Simulation summary

r²SCAN predicts that lanthanum oxyselenide (La2O2Se) (P63/mmc) has an average self-force constant of La of 176 N/m, an average self-force constant of O of 114 N/m and an average self-force constant of Se of 87 N/m.
r²SCAN gives LaCuO3 (lanthanum copper oxide) (R-3c) an average self-force constant of La of 155 N/m, an average self-force constant of Cu of 324 N/m and an average self-force constant of O of 147 N/m.
r²SCAN gives KN7P4 (Pnma) an average self-force constant of K of 34 N/m, an average self-force constant of P of 793 N/m and an average self-force constant of N of 478 N/m.
r²SCAN predicts that ZnIr2Se4 (zinc iridium selenide) (Fd-3m) has an average self-force constant of Zn of 76 N/m, an average self-force constant of Ir of 306 N/m and an average self-force constant of Se of 191 N/m.
r²SCAN predicts that AsPSiZn (I212121) has an average self-force constant of Zn of 113 N/m, an average self-force constant of Si of 229 N/m, an average self-force constant of As of 197 N/m and an average self-force constant of P of 198 N/m.
r²SCAN+rVV10 gives AlPSe3S (P1) an average self-force constant of Al of 177 N/m, an average self-force constant of P of 303 N/m, an average self-force constant of Se of 137 N/m and an average self-force constant of S of 156 N/m.
r²SCAN predicts that the Pr-Zn compound PrZn2 (Imma) has an average self-force constant of Pr of 74 N/m and an average self-force constant of Zn of 65 N/m.
r²SCAN predicts that the U-Os-Al compound U2OsAl3 (P63/mmc) has an average self-force constant of U of 120 N/m, an average self-force constant of Os of 149 N/m and an average self-force constant of Al of 134 N/m.
r²SCAN gives bismuth copper oxysulfide (BiCuOS) (P4/nmm) an average self-force constant of Bi of 137 N/m, an average self-force constant of Cu of 36 N/m, an average self-force constant of O of 132 N/m and an average self-force constant of S of 88 N/m.
r²SCAN gives Y2RhSi2 (yttrium rhodium silicide) (C2/m) an average self-force constant of Y of 124 N/m, an average self-force constant of Rh of 141 N/m and an average self-force constant of Si of 134 N/m.
r²SCAN gives CaFSbZn (P4/nmm) an average self-force constant of Ca of 68 N/m, an average self-force constant of Zn of 67 N/m, an average self-force constant of Sb of 109 N/m and an average self-force constant of F of 62 N/m.
r²SCAN gives the Sr-Au-Ga compound SrAu2Ga2 (P4/nmm) an average self-force constant of Sr of 57 N/m, an average self-force constant of Au of 80 N/m and an average self-force constant of Ga of 89 N/m.